Computed values

1. L12 NbCo3 in Pm-3m, (111) facet, 6.2 Å thick: DFT-PBEsol mean distance to the nearest neighbour 2.489 Å, distance between the film's outermost nuclei 4.102 Å, shortest distance between two atoms 2.482 Å
2. Al2CTe in R3m, (11-20) facet, 16.3 Å thick: DFT-PBEsol mean distance to the nearest neighbour 2.104 Å, distance between the film's outermost nuclei 17.17 Å, shortest distance between two atoms 1.871 Å
3. In3Al2GaSe6, two-dimensional structure: DFT-PBEsol mean distance to the nearest neighbour 2.541 Å, height between the outermost atoms 5.118 Å, lattice constant a 6.678 Å, mean distance from Ga to its 4 nearest neighbours 2.551 Å, mean distance from Al to its 4 nearest neighbours 2.518 Å
4. TiNb2N3 in Cmcm, (010) facet, 7.6 Å thick: DFT-r2SCAN mean distance to the nearest neighbour 2.122 Å, distance between the film's outermost nuclei 6.331 Å, shortest distance between two atoms 2.093 Å
5. MnP in Pnma, (001) surface, 11.6 Å film: DFT-PBEsol (remark: doubtful) mean distance to the nearest neighbour 2.234 Å, distance between the film's outermost nuclei 10.84 Å, shortest distance between two atoms 2.221 Å
6. PdCoOSe in R3m, (11-20) facet, 9.5 Å thick: DFT-PBE mean distance to the nearest neighbour 2.018 Å, distance between the film's outermost nuclei 9.167 Å, shortest distance between two atoms 1.760 Å
7. MgZn4Te5 in R3m, (11-20) surface, 4.4 Å film: DFT-PBE mean distance to the nearest neighbour 2.613 Å, distance between the film's outermost nuclei 2.937 Å, shortest distance between two atoms 2.592 Å
8. beta-tin-type indium antimonide, (100) facet, 8.7 Å thick: DFT-PBEsol mean distance to the nearest neighbour 2.981 Å, distance between the film's outermost nuclei 5.967 Å, shortest distance between two atoms 2.953 Å
9. GeSiC in Imm2, (010) facet, 6.8 Å thick: DFT-PBEsol mean distance to the nearest neighbour 2.003 Å, distance between the film's outermost nuclei 5.386 Å, shortest distance between two atoms 1.860 Å
10. lead sulfide in P63mc, (10-10) facet, 3.6 Å thick: DFT-PBE mean distance to the nearest neighbour 2.809 Å, distance between the film's outermost nuclei 1.447 Å, shortest distance between two atoms 2.809 Å
11. SrPbCl4, slab cut parallel to the (11-20) plane, parent-cubic {110} orientation, thickness of about 8 Å, with replacement of the outermost lead by calcium: DFT-PBE mean distance to the nearest neighbour 2.899 Å, height between the outermost atoms 4.993 Å, distance from a replaced site to the nearest atom of the rest of the film 2.748 Å
12. YSc2N3, slab cut parallel to the (110) plane, parent-cubic {100} orientation, thickness of about 9 Å, with replacement of the outermost yttrium by indium: DFT-PBEsol mean distance to the nearest neighbour 2.215 Å, height between the outermost atoms 7.007 Å, distance from a replaced site to the nearest atom of the rest of the film 2.309 Å